First-principles data

Calculations on indium phosphide [F-43m, no. 216] (sheared along [110] on (001), cell otherwise free to relax) with DFT (PBEsol) (remark: the same calculation in r2SCAN missed its lab check) yield an ideal shear strength τ_max (first peak of true stress vs. strain) of 8.96 GPa.

Calculations on tantalum nitride [P-6m2, no. 187] (WC structure, sheared on the (10-11) plane in the [-12-10] direction, all other stresses zero) with RPBE (remark: the same calculation in r2SCAN missed its lab check) yield an ideal shear strength τ_max (first peak of true stress vs. strain) of 27.1 GPa.

Calculations on tungsten disilicide [I4/mmm, no. 139] (C11b lattice, shear plane (110), shear direction [1-11], 4 GPa isotropic pressure maintained, all other σ_ij relaxed, σ and ε taken from the pressurized state) with DFT (r2SCAN) (remark: not checked against measurements) yield an ideal shear strength τ_max (first peak of true stress vs. strain) of 32.3 GPa and a shear strain (engineering) at peak stress of 24.5 %.

With HSE06 on r2SCAN geometries, we obtain for cadmium telluride [F-43m, no. 216] (sheared along [11-2] on (111), cell otherwise free to relax) (remark: the same calculation in r2SCAN missed its lab check; a rough estimate, from a coarse k-mesh; another distortion may set in much earlier) a τ_ideal (est. at r2SCAN γ_peak) of 2.40 GPa.

Calculations on molybdenum [Im-3m, no. 229] (sheared along [-1-11] on (112) with all other stress components relaxed to a constant 2 GPa hydrostatic tension, stress and strain in excess of their hydrostatic values) with DFT (PBEsol) (remark: not checked against measurements) yield an ideal shear strength τ_max (first peak of true stress vs. strain) of 16.0 GPa and a shear strain (engineering) at peak stress of 17.5 %.

With DFT (r2SCAN), we obtain for an ordered alloy formed by replacing 1 out of every 6 Al atoms with B in aluminum nitride [P63mc, no. 186] (WZ structure, P31m Al5BN6 cell, charge state q = 0, (10-10)[-12-10] shear loading, other σ_ij = 0) (remark: not checked against measurements; earlier instabilities weren't tested; the crystal gives way abruptly) an ideal shear strength τ_max (first peak of true stress vs. strain) of 20.5 GPa and a shear strain (engineering) at peak stress of 20.1 %.

Calculations on carbon [Fd-3m, no. 227] (sheared along [1-10] on (110), cell otherwise free to relax) with DFT (PBEsol) (remark: the same calculation in r2SCAN missed its lab check; another distortion may set in much earlier) yield an ideal shear strength τ_max (first peak of true stress vs. strain) of 131.3 GPa.

Calculations on an ordered alloy formed by replacing 1 out of every 4 Ga atoms with Al in gallium nitride [P63mc, no. 186] (B4 (wurtzite) lattice, electrically neutral P3m1 cell of Ga3AlN4, layered ordering with all-Al (0001) planes, [-12-10] shear deformation on (10-10), all other stresses held at zero) with DFT (r2SCAN) (remark: not checked against measurements; earlier instabilities weren't tested) yield an ideal shear strength τ_max (first peak of true stress vs. strain) of 20.7 GPa, a shear strain (engineering) at peak stress of 28 % and a Δτ_ideal/τ_ideal(pure host) of 0.0 %.